First-principles data

Crystal  System  Method  Remark  Isotropic component of the ¹⁷O hyperfine tensor [MHz]  ¹⁷O HFC tensor principal value of least magnitude [MHz]  ¹⁷O hyperfine principal value (intermediate in magnitude) [MHz]  ¹⁷O hyperfine tensor eigenvalue of greatest magnitude [MHz]
a-InGaZnO₄ cooled at a rate of 270 × 10¹² K/s  O atom (neighbours Ga at 1.86 Å (which has 4 O), Zn at 2.06 Å (5 O), Zn at 2.13 Å (4 O), Zn at 2.15 Å (4 O); 2.4 Å from the defect) at interstitial H (charge 0; as H on metal; nearest metals Zn at 1.7 Å, Zn at 1.7 Å, Zn at 2.6 Å, Zn at 2.7 Å and Zn at 3.0 Å)  HSE06 on r2SCAN geometries  a learned potential made the glass; this form is never the stable one in HSE06  -36.2  -21.9  -22.0  -64.8